Calculated properties

compound	space group	theory	density [g/cm³]	cohesive energy [eV/atom]	states at Fermi level [per eV per atom]
ScZr2TaPbC3	P63mc	r²SCAN	8.96	6.98	0.295